HSEsol run on Ag4 Ge3 Sn1 Sr2 (space group P-4m2), neutral Ag monovacancy (V_Ag) (site 2 of 3), supercell of 30 atoms finished: D(E) averaged from about 0.4 eV below to about 0.4 eV above EF = 0.402 states/eV per atom
r2SCAN+D3(BJ)-ATM run on brownmillerite Ca2Al2O5, Cd substitutional on Al (Cd_Al) (4-fold site), 1/8 substitution finished: substitution energy = 7.52 eV
DFT (r2SCAN) run on Co4 Ni5 Pt1 (space group Amm2) finished: crystal density = 10.78 g/cm^3, mean nearest-neighbor separation = 2.477 Å, a = 3.514 Å, unit-cell parameter b = 3.519 Å, length of lattice vector c = 18.04 Å, average nearest-neighbor distance around Pt (CN = 12) = 2.546 Å
hybrid DFT (HSE06) run on (11-20) Ag2 Ba1 Sr1 Zn2 surface (space group P-3m1), 9.2 Å thin film (remark: doubtful) finished: D(E) averaged from about 0.2 eV below to about 0.2 eV above EF = 0.425 states/eV per atom
DFT (r2SCAN) run on Ta2Co3Au2 (space group R-3m), (0001) surface, 6.6 Å film finished: calculated Eg = 0.00 eV
PET-OMat-S (machine-learned potential) run on C2 Hf4 N5 Zr3 (space group P1), neutral Zr monovacancy (V_Zr) (site 1 of 3), 42-atom simulation cell, with respect to the elemental phases finished: defect formation enthalpy ΔHf = 2.69 eV
SevenNet-l3i5 (machine-learned potential) run on δ-TaNO finished: K0 = 213 GPa
HISS run on Al5 Cu3 Ir2 (space group C2/m), neutral Ir self-interstitial (Ir_i), supercell of 30 atoms finished: D(E) averaged from about 0.4 eV below to about 0.4 eV above EF = 0.252 states/eV per atom
r2SCAN+rVV10 run on MnCu2O5 (space group C2/m), neutral Cu-on-Mn antisite, 32-atom cell, from the pure elements (remark: doubtful: it includes the strain energy of another functional's geometry) finished: defect formation enthalpy ΔHf = 6.01 eV
r2SCAN+SOC run on Ag1 Cu4 Ni4 Sn3 (space group Cm), Ga substitutional on Sn (Ga_Sn) (next to 2 Ag, 6 Cu and 4 Ni), 1/9 substitution (remark: doubtful: it includes the strain energy of another functional's geometry) finished: substitution energy = -0.53 eV
DFT (r2SCAN) run on As2 Co1 Hf1 Y1 (space group P63mc), neutral As monovacancy (V_As) (3-fold site), 30-atom simulation cell, with respect to the elemental phases finished: defect formation enthalpy ΔHf = 4.89 eV
DFT (r2SCAN) run on ZrNi4Ag (space group F-43m), neutral Ag-on-Ni antisite, 24-atom cell finished: average outward relaxation of the first-neighbor shell around the defect = 0.073 Å, max. displacement of host atoms = 0.086 Å
DFT (r2SCAN) run on (1 1 1) Cl6 Re1 Tl2 surface (space group Fm-3m), 22.5 Å thin film (remark: not the ground state) finished: conduction band minimum below the vacuum level = 4.58 eV
rMS-RPBEl run on Hf2Se3 (space group P21/m), neutral Se interstitial, 30-atom cell finished: calculated energy gap between occupied and unoccupied states = 0.000 eV
SevenNet-l3i5 (machine-learned potential) run on Y8InSn5 (space group I-4), neutral Y vacancy (site 2 of 2), 28-atom cell, from the pure elements finished: defect formation enthalpy ΔHf = 2.18 eV
GW (G0W0 from r2SCAN) run on Ag1 Ga1 Se2 (space group P-4m2) finished: calculated Eg = 0.88 eV [experiment: Ag1 Ga1 Se2 (chalcopyrite, I-42d): band gap = 1.8 eV (298 K)]